{"compound": "YInSnMoS8", "space_group": "I-4m2", "system": "at 3 GPa", "method": "DFT-PBEsol", "remark": "doubtful", "D(E) averaged from about 0.4 eV below to about 0.4 eV above EF [states/eV per atom]": 0.164}
{"compound": "ZrTiPb₂", "space_group": "Pmma", "method": "DFT-PBE", "D(E) averaged from about 0.4 eV below to about 0.4 eV above EF [states/eV per atom]": 0.650}
{"compound": "InGe₂TaTe₈", "space_group": "Cm", "method": "rev-vdW-DF2", "D(E) averaged from about 0.4 eV below to about 0.4 eV above EF [states/eV per atom]": 0.365}
{"compound": "TaAsO", "space_group": "P21/c", "method": "DFT-PBEsol", "D(E) averaged from about 0.4 eV below to about 0.4 eV above EF [states/eV per atom]": 0.415}
{"compound": "HfZrMo₄N₆", "space_group": "R3", "system": "(0001)-plane biaxial strain: -1.6%", "method": "BLYP", "D(E) averaged from about 0.4 eV below to about 0.4 eV above EF [states/eV per atom]": 0.391}
{"compound": "Zr4Hf3N7", "space_group": "C2/m", "system": "+1% biaxial strain in the (001) plane", "method": "r2SCAN+rVV10", "D(E) averaged from about 0.4 eV below to about 0.4 eV above EF [states/eV per atom]": 0.288}
{"compound": "simple cubic Sb", "system": "R3̄m before relaxation", "method": "rev-vdW-DF2", "remark": "doubtful", "D(E) averaged from about 0.4 eV below to about 0.4 eV above EF [states/eV per atom]": 0.507}
{"compound": "delta3-MoN", "system": "(0001)-plane biaxial strain: +0.5%", "method": "DFT-PBE", "D(E) averaged from about 0.4 eV below to about 0.4 eV above EF [states/eV per atom]": 0.406, "energy relative to the unstrained structure [meV per atom]": 0.912, "mean in-plane stress (negative in compression) [GPa]": 2.821}